Simulation summary

* ordered In0.2Ga0.4Al0.4P in R3m, +3% biaxial (11-20) strain at constant perpendicular cell length: GFN1-xTB (tight binding) E_strain 20.01 meV atom⁻¹, average in-plane stress (σxx + σyy)/2 (tensile > 0) 4.400 GPa
* ordered InP0.125As0.875 in I-42m, (110) plane strained biaxially by -0.75%: GFN1-xTB (tight binding) E_strain 0.672 meV atom⁻¹, average in-plane stress (σxx + σyy)/2 (tensile > 0) -0.521 GPa
* ordered Ge1.5Si1.5N4 in Imm2, +1.5% shear deformation between [001] and [010]: PET-OMAD-S (machine-learned potential) E_strain 1.675 meV atom⁻¹, shear stress 3.928 GPa
* Sc3AlN4 in P21/m, -2.4% biaxial strain in the (001) plane: PET-MAD-S 1.6 (machine-learned potential) E_strain 20.63 meV atom⁻¹, average in-plane stress (σxx + σyy)/2 (tensile > 0) -13.62 GPa
* Nb4Co7Cu in P2/m, +1.5% uniaxial deformation along [001]: SevenNet-0 (machine-learned potential) E_strain 1.059 meV atom⁻¹, uniaxial stress (+ tensile, − compressive) 1.743 GPa
* MgFeO2 in Pmmm, +0.5% biaxial strain in the (001) plane: PBE E_strain 0.372 meV atom⁻¹, average in-plane stress (σxx + σyy)/2 (tensile > 0) 1.269 GPa
* BaPbZr2O6 in Amm2, (001) plane strained biaxially by -2.4%: PBEsol E_strain 14.79 meV atom⁻¹, average in-plane stress (σxx + σyy)/2 (tensile > 0) -6.435 GPa
* WSSe, sheet, +0.75% uniaxial strain along a shortest lattice vector: PET-OMat-S (machine-learned potential) E_strain 0.628 meV atom⁻¹, uniaxial stress (tension positive) 0.863 N/m